DFT results

r²SCAN predicts that La6NO5 (C2/m) has a lattice constant a of 6.331 Å, a lattice constant b of 10.97 Å and a lattice constant c of 6.337 Å.
PBEsol predicts that the (010) surface of Li3SbNi2O6 (C2/m) (4.5 Å film) has a largest spin moment on one atom of 1.362 μB.
HLE17 gives a (100)-oriented LaInOSe2 surface (P4/nmm) (slab thickness = 6.1 Å) a computed smallest direct gap of 1.016 eV.
optPBE-vdW gives Au substituting for Cu in Zr3PdCu2Al3 (P-62m) (1 in 12) a density of states within about 0.4 eV of the Fermi level of 0.578 states/eV per atom.
PBEsol gives C(i)^{0} in Mg2BiO4 (I41/amd) (28-atom cell, μi = μi(pure element)) a defect formation energy of 0.06 eV.
SCAN+rVV10 gives the (110) surface of Nb5S2 (I4/mmm) (11.8 Å film) a work function of 4.21 eV.
HSE06 gives Va(Sb)^{0} in Ca4GaSb (P4/mmm) (24-atom cell, μi = μi(pure element)) (remark: doubtful: it includes the strain energy of another functional's geometry) a defect formation energy of 3.93 eV.
optB88-vdW predicts that Ra(Cd)^{0} in RaCdSbF (P4/nmm) (32-atom simulation cell) has a computed widest gap near the Fermi level of 0.407 eV and a computed gap between filled and empty levels of 0.407 eV.